DFT results

face-centered cubic Ni(111) surface, film thickness 8.0 Å by PBEsol => magnetic moment 0.6 μ_B/atom
CsCl-type MnRh(110) surface, film thickness 8.5 Å by PW91 => magnetic moment 2.1 μ_B/atom
Co1 Fe1 O4 (P2/m, monoclinic), free-standing 2D crystal, layer count 2 by LDA => magnetic moment 0.5 μ_B/atom
ZnCuSi2O6 (Cm) by PBEsol => magnetic moment 0.1 μ_B/atom
C1b NiMnSb(110) surface, film thickness 4.1 Å by r²SCAN => magnetic moment 1.4 μ_B/atom
Hf1 Te4 V1 (P2/m, monoclinic), free-standing 2D crystal, layer count 2 by vdW-DF-cx => magnetic moment 0.2 μ_B/atom
CoPtNiAl3 (Amm2), (010) surface, 4.1 Å film by PBEsol => magnetic moment 0.0 μ_B/atom
L10 NiFe (P4/mmm), (110) surface, 8.9 Å film by vdW-DF2 => magnetic moment 1.7 μ_B/atom